We ran LAK + Landauer transport on a (101) twin grain boundary in MnP-type NiSi decorated with interstitial H atoms (areal solute density 1.98 atoms/nm²) (remark: the same calculation in r2SCAN missed its lab check on pure metals' clean boundaries; a lower structure may exist; may not be converged) and found that its ΔRA relative to the clean boundary is -0.3 fΩ m², its ASR (area-specific resistance) is 1.46 fΩ m², its electron reflection coefficient R (mean) is 47.4 % and its specific Landauer conductance (per unit area) is 0.3256 ×10¹⁵ S/m². We ran r²SCAN + Landauer transport on S at the Σ7(321)[1̄11] symmetric tilt GB in fcc Ir (substitutional solute on the Ir site, 3.62 atoms nm⁻²) (remark: this method missed its lab check on pure metals' clean boundaries; the solute changed the boundary's structure; may not be converged) and found that its ΔRA relative to the clean boundary is 0.016 fΩ m², its ASR (area-specific resistance) is 0.771 fΩ m², its electron reflection coefficient R (mean) is 60.7 % and its specific Landauer conductance (per unit area) is 0.7877 ×10¹⁵ S/m². When interstitial N at the Σ3 (112)[1-10] symmetric tilt grain boundary in CsCl-type NiAl (2.49 solute atoms per nm²) is calculated with r²SCAN + Landauer transport (remark: this method missed its lab check on pure metals' clean boundaries), the ΔRA relative to the clean boundary is 0.403 fΩ m², the ASR (area-specific resistance) is 0.693 fΩ m², the electron reflection coefficient R (mean) is 42.1 % and the specific Landauer conductance (per unit area) is 0.6067 ×10¹⁵ S/m². We ran PBEsol + Landauer transport on phosphorus at the symmetric [1̄11] tilt boundary Σ7 (321) of bcc molybdenum (substitutional solute on the Mo site, 1.08 atoms nm⁻²) (remark: the same calculation in r2SCAN missed its lab check on pure metals' clean boundaries; may not be converged) and found that its ΔRA relative to the clean boundary is 0.062 fΩ m², its ASR (area-specific resistance) is 0.800 fΩ m², its electron reflection coefficient R (mean) is 49.7 % and its specific Landauer conductance (per unit area) is 0.6206 ×10¹⁵ S/m². We ran PBEsol + Landauer transport on fcc Cu asymmetric Σ75 grain boundary (3 4̄ 0)/(2 1̄1 10) (52.2°) with interstitial S (site no. 9 of 62 in order of increasing energy from a machine-learning potential, 1.04 solutes per nm²) (remark: the same calculation in r2SCAN missed its lab check on pure metals' clean boundaries; the solute changed the boundary's structure) and found that its ΔRA relative to the clean boundary is 0.139 fΩ m², its ASR (area-specific resistance) is 0.334 fΩ m², its electron reflection coefficient R (mean) is 28.1 % and its specific Landauer conductance (per unit area) is 0.8404 ×10¹⁵ S/m². When substitutional Ag on Al sites at the θ-CuAl₂ (101)[010] symmetric tilt boundary (areal solute density 1.08 atoms/nm²) is calculated with r²SCAN + Landauer transport (remark: this method missed its lab check on pure metals' clean boundaries; a lower structure of the clean boundary exists; may not be converged), the ΔRA relative to the clean boundary is -0.022 fΩ m², the ASR (area-specific resistance) is 0.647 fΩ m², the electron reflection coefficient R (mean) is 38.7 % and the specific Landauer conductance (per unit area) is 0.5985 ×10¹⁵ S/m². When Mn_Si at the (112)[11̄0] STGB in C11b MoSi₂ (areal solute density 1.22 atoms/nm²) is calculated with r²SCAN + Landauer transport (remark: this method missed its lab check on pure metals' clean boundaries; the functionals differ widely on the added resistance; what a magnetic solute adds depends strongly on the functional; the functionals differ on the solute's moment; may not be converged; sensitive to the cell, as the crystal has few channels), the ΔRA relative to the clean boundary is 10.6 fΩ m², the ASR (area-specific resistance) is 25.5 fΩ m², the electron reflection coefficient R (mean) is 76.8 % and the specific Landauer conductance (per unit area) is 0.03014 ×10¹⁵ S/m². When B at the symmetric Σ11 (113)[11̄0] tilt GB in face-centered cubic Rh (at interstitial sites, 1.19 atoms nm⁻² of solute) is calculated with LAK + Landauer transport (remark: the same calculation in r2SCAN missed its lab check on pure metals' clean boundaries; may not be converged), the ΔRA relative to the clean boundary is 0.013 fΩ m², the ASR (area-specific resistance) is 0.199 fΩ m², the electron reflection coefficient R (mean) is 32.1 % and the specific Landauer conductance (per unit area) is 1.616 ×10¹⁵ S/m². We ran LDA + Landauer transport on titanium on the Al sublattice at the Σ5 (310)[001] symmetric tilt grain boundary in L1₂-ordered Al₃Sc (areal solute density 0.95 atoms/nm²) (remark: the same calculation in r2SCAN missed its lab check on pure metals' clean boundaries; what a magnetic solute adds depends strongly on the functional; the functionals differ on the solute's moment; may not be converged; its magnetic state is unsure) and found that its ΔRA relative to the clean boundary is 0.12 fΩ m², its ASR (area-specific resistance) is 1.88 fΩ m², its electron reflection coefficient R (mean) is 52.2 % and its specific Landauer conductance (per unit area) is 0.2773 ×10¹⁵ S/m². When interstitial O at the asymmetric 35.4° grain boundary (1 -4 1)/(-11 -4 5) (Σ27) in bcc W (site ranked 3 of 88 from the most stable by a learned potential, 0.78 solute atoms per nm²) is calculated with PBEsol + Landauer transport (remark: the same calculation in r2SCAN missed its lab check on pure metals' clean boundaries), the ΔRA relative to the clean boundary is 0.081 fΩ m², the ASR (area-specific resistance) is 1.45 fΩ m², the average reflection probability R for electrons incident from the (1 4̄ 1) grain is 58.0 %, the average reflection probability R for electrons incident from the (1̄1 4̄ 5) grain is 57.2 % and the specific Landauer conductance (per unit area) is 0.3982 ×10¹⁵ S/m². When the interstitially C-doped asymmetric Σ75 52.2° (3 4̄ 0)/(2 1̄1 10) GB of CsCl-type RuAl (site no. 89 of 125 in order of increasing energy from a machine-learning potential, 0.75 solutes per nm²) is calculated with LAK + Landauer transport (remark: the same calculation in r2SCAN missed its lab check on pure metals' clean boundaries), the ΔRA relative to the clean boundary is 0.139 fΩ m², the ASR (area-specific resistance) is 1.55 fΩ m², the average reflection probability R for electrons incident from the (3 4̄ 0) grain is 67.7 %, the average reflection probability R for electrons incident from the (2 1̄1 10) grain is 67.9 % and the specific Landauer conductance (per unit area) is 0.4368 ×10¹⁵ S/m². When W at the (11-21)[1-100] symmetric tilt grain boundary in hcp Ru (substituting for Ru, 1.19 solute atoms per nm²) is calculated with LAK + Landauer transport (remark: the same calculation in r2SCAN missed its lab check on pure metals' clean boundaries; may not be converged), the ΔRA relative to the clean boundary is 0.042 fΩ m², the ASR (area-specific resistance) is 0.440 fΩ m², the electron reflection coefficient R (mean) is 40.8 % and the specific Landauer conductance (per unit area) is 0.9285 ×10¹⁵ S/m². When P substituted for Ti at the (131) twin boundary in TiSi₂ (C54 structure) (1.37 solute atoms per nm², with a the shortest axis and c the longest) is calculated with PBEsol + Landauer transport (remark: the same calculation in r2SCAN missed its lab check on pure metals' clean boundaries; may not be converged), the ΔRA relative to the clean boundary is -0.19 fΩ m², the ASR (area-specific resistance) is 1.73 fΩ m², the electron reflection coefficient R (mean) is 51.9 % and the specific Landauer conductance (per unit area) is 0.2998 ×10¹⁵ S/m².